## PdTeSe (P21/c)
r2SCAN+rVV10 results
d_min(Se–first shell): 2.385 angstrom
longest Se–neighbour distance in the first coordination sphere: 2.943 angstrom

## AlBiLiO6Sc (#146), uniaxial strain ε = -3% along [1-100]
GGA-PBEsol results
static dielectric constant: 15

## O4Ra3S2Sr3 (#2)
r2SCAN+D3(BJ) results
remark: doubtful: the cell and its end members may not have kept one structure
excess enthalpy over a mechanical mixture of R-3m RaSrS2 and R-3m RaSrO2: 108.0 meV/atom

## RbLaO2 (R3m)
LDA results
electron band mass: 0.49 m_e

## S4Se2Ti2Zr (#156), +0.5% equibiaxial strain in (0001)
r2SCAN+D3(BJ) results
strain-induced change in total energy: 0.465 meV/atom
⟨σ∥⟩ (tension positive): 0.774 GPa

## CuGaMo4 (#97), in the Ta4CuGa lattice
GGA-PBEsol results
ρ0 × λ (∥ c): 18.69 10⁻¹⁶ Ω m²

## ZrRuFeSn (F-43m)
r²SCAN results
volume: 16 Å3/atom

## CsK2Rb2F5 (C2/m)
r²SCAN results
Rb–neighbour distance averaged over the 6 closest atoms: 2.815 angstrom
K–neighbour distance averaged over the 6 closest atoms: 2.718 angstrom